Computed values

CsPdBr3 (C2/m)
functional: PBEsol
calculated VBM–CBM gap: 1.25 eV